DFT results

SiH3SiH2SiH2 adsorbed on Si-terminated CoSi2(111) precovered with 2.7 Me-amd per nm², 1.49 nm² cell, Me-amd: N,N'-dimethylacetamidinate by r2SCAN+rVV10//rev-vdW-DF2 (remark: the same calculation in rev-vdW-DF2 missed its lab check on clean surfaces; a pose with a barely broken bond is lower; an adsorbed state may be short-lived; the layer has a lower arrangement that the search missed; the clean surface was searched harder than the layer; the clean surface's cell may differ in width) → adsorption energy relative to that on the clean surface (positive = destabilized) 0.34 eV
bare Ge(111)-(2×2) surface with adatoms, reaction SiH3Cl(g) → SiH3* + Cl* (dissociative adsorption; SiH3 goes to the Ge rest atom and Cl to the Ge adatom) at an adatom and the nearest rest atom (bare Ge and bare Ge), in-plane supercell area 1.66 nm² by transition-state theory on rev-vdW-DF2//r2SCAN+rVV10 (remark: r2SCAN+rVV10 missed its lab check on barriers) → log10 of the rate in s⁻¹ per unoccupied site for gas-phase reactant at 1 Torr crossing the barrier at 300 °C 0.1, log10 of the rate in s⁻¹ per unoccupied site for gas-phase reactant at 1 Torr crossing the barrier at 400 °C 0.3, log10 of the rate in s⁻¹ per unoccupied site for gas-phase reactant at 1 Torr crossing the barrier at 500 °C 0.5, log10 of the rate coefficient in s⁻¹ for crossing the barrier out of the adsorbed state at 300 °C 7.4, log10 of the rate coefficient in s⁻¹ for crossing the barrier out of the adsorbed state at 400 °C 7.9, log10 of the rate coefficient in s⁻¹ for crossing the barrier out of the adsorbed state at 500 °C 8.3
reactant-side complex (gas-phase protolysis, Ti(NH$_2$)$_3$Cl + NH$_3$ → Ti(NH$_2$)$_4$ + HCl), spin-zero state by ωB97X-D3(BJ) → H–Cl distance (bond formed in the reaction) 2.97 Å, Mayer bond order of the H–Cl bond formed in the reaction 0.00
bare MgO (100) substrate, N atom (bonded to 2 C and Zr, and to Mg of the surface; N-C 1.46 Å, N-Zr 2.09 Å, N-surface Mg 2.45 Å) of intact adsorbed Zr(NMe2)4, at a coverage of 0.71/nm² by r2SCAN on r2SCAN+rVV10 geometries → N Bader charge (ground state) -1.32 e, N Bader charge (core-hole state, incl. hole charge) -1.22 e, core-hole-induced increase in the adsorbate's Bader electron count (overestimates CT) 0.14
ZrF$_4$(100) in the β phase, reaction Zr* + 4 F* + 3 Htfac(g) → Zr vacancy + ZrF(tfac)3(g) + 3 HF(g) (tfac = trifluoroacetylacetonate) at a top Zr atom (originally bonded to 6 F), 1.54 nm² slab cell by RPBE//r2SCAN+rVV10 (remark: r2SCAN+rVV10 missed its lab check on which materials etch) → net reaction energy per atom removed 1.68 eV
the gas-phase dissociation Fe(CO)3(PF3)⁺ → Fe(CO)2(PF3) + CO⁺ by ωB97M-V//ωB97X-D3(BJ) (remark: not checked against measurements; the double hybrid and the other functionals disagree; a ground state's spin is unsure) → D(0 K) 8.46 eV
additional nickel atom in the amorphous Ga$_2$O$_3$ matrix, ground-state site in each structural model, averaged over models by DD-PBE0 on r2SCAN geometries (remark: not checked against measurements; a learned potential made the glass) → triple donor level (3+/2+) above E$_v$ 0.84 eV
Pd substituting for W in amorphous W$_4$N, unweighted average over sites by r2SCAN (remark: not checked against measurements; a learned potential made the glass; only 2 sites gave a value; sites were chosen for an easy hop of the host's atom) → solute–vacancy binding energy for an adjacent W vacancy (positive = attraction) 0.15 eV, vacancy-hop activation energy relative to W self-diffusion (migration barrier difference minus binding energy) -0.45 eV
elementary step HCl* → Cl* + H* on the Si-terminated NiSi$_2$(111) surface bearing 5.2 pre-adsorbed Cl per nm², slab cell with a surface area of 1.15 nm² by optB88-vdW//rev-vdW-DF2 (remark: the same calculation in rev-vdW-DF2 missed its lab check on clean surfaces' barriers; any barrier to entering the layer is left out) → transition-state energy referenced to the vapor-phase reactant 0.07 eV
transformation of Si(NH$_2$)(SiH$_3$)$_2$(NHSiH$_3$) plus H$_3$PO$_4$ into SiH$_3$(NH$_2$) plus Si(NH$_2$)(SiH$_3$)$_2$(OP(O)(OH)$_2$) under aqueous conditions, un-ionized molecules at 1 M in pure water, without explicit solvation by ωB97M-V/SMD//B3LYP-D4 (remark: checked against only a few measurements) → ΔG at 25 °C -44.1 kJ/mol, Δ$_r$E (electronic) -58.4 kJ/mol
the reaction Al(N(CH3)2)3F* → Al(N(CH3)2)3* + F* on Al-terminated D023-ZrAl3(110) by harmonic transition-state theory on rev-vdW-DF2 (remark: this method missed its lab check on barriers) → log10 of the forward rate constant in s⁻¹ at 200 °C 8.7, log10 of the forward rate constant in s⁻¹ at 300 °C 9.6, log10 of the forward rate constant in s⁻¹ at 400 °C 10.2, log10 k$_b$ (s⁻¹ per site, unit coverages) at 300 °C 6.3
otherwise clean Si(001)-2×1, reaction SiHCl2* → SiCl2* + H* (decomposition of an adsorbed fragment; the group's H moves to a surface Si atom that is three or more bonds from its site, and its Si atom bonds to a surface Si atom that is two bonds from its site) at the two atoms of one dimer (Si-SiHCl2 and Si-H), 2.36 nm² cell by transition-state theory on rev-vdW-DF2//r2SCAN+rVV10 (remark: r2SCAN+rVV10 missed its lab check on barriers; a lower path may exist; the reference surface relaxed to a lower form) → log10 of the rate constant in s⁻¹ at 400 °C 2.4, log10 of the rate constant in s⁻¹ at 600 °C 4.8, log10 of the rate constant in s⁻¹ at 800 °C 6.2, log10 of the rate constant in s⁻¹ at 1000 °C 7.2
4-atom Nb cluster on TiN(111) terminated by a complete O layer at the positions of the next N layer, unreacted on the surface by PBEsol (remark: the same calculation in r2SCAN+rVV10 missed its lab check; rests on an intact structure that is metastable against reacting with the surface; an idealized termination; the flat form isn't level) → heaped or upright form energy, taken relative to the flat-lying form -1.14 eV
silver at the coincidence-site-lattice interface between ruthenium (0001) and titanium (0001), 1 solute per 1.01 nm², 16:13 surface unit cell match, twist angle 13.9°, Ti strain 2.2% and 2.2% by r2SCAN (remark: not checked against measurements; an idealized interface, with no sites tried inside the Ti; a lower structure may exist; the conductor would break within itself first) → free-surface segregation energy in ruthenium, solute on the Ru fracture surface, referenced to a bulk substitutional site (negative if bound) -1.92 eV
Si$_2$Cl$_6$* → SiCl$_2$SiCl$_3$* + Cl* elementary reaction on Si-terminated IrSi ((011) facet, axes b < a < c) with an Si precoverage of 7.6 per nm², slab cell with a surface area of 1.57 nm² by rev-vdW-DF2 → length of the breaking Cl-Si bond in the transition state 2.21 Å, abs(ν$_{imag}$) at the TS, rigid slab 29 cm-1, net QTAIM charge on the adsorbate in the transition state -0.42 e, zero-point energy correction to the forward activation energy -0.03 eV
bare Rh(111) surface, ordered monolayer of the alcohol C10H5F17O (R-OH → RO* + ½ H2, R = 1H,1H,2H,2H-perfluorodecyl), areal density 3.22 nm⁻², 2-molecule supercell by r2SCAN+rVV10 on rev-vdW-DF2 geometries (remark: not checked against measurements) → average reaction energy per adsorbate (uncoated surface and gas as reference, negative = favourable) -1.26 eV, substrate workfunction (WF) before SAM deposition 5.24 eV